| Crystal | Case | Functional | Remark | d_min(O-Al) [Å] | Segregation-induced normal expansion of the grain boundary, relative to the undecorated boundary [Å] |
|---|---|---|---|---|---|
| O at the Σ3 (111)[1-10] symmetric tilt grain boundary (coherent twin) in fcc Al | interstitial, 1.21 solute atoms per nm² | DFT (r2SCAN) | the solute's site lies off the boundary plane | 1.86 | 0.04 |